Simulation summary

In2S3 (space group R-3c), (11-20) surface, 13.1 Å film | PBEsol+D3(BJ) | E$_{vac}$ − E$_{CBM}$: 5.68 eV
NbRh (010) surface (space group P2$_{1}$/m), 9.1 Å thick | HSE | density of states N(E) averaged over approximately E$_{F}$ ± 0.2 eV: 0.805 states/eV per atom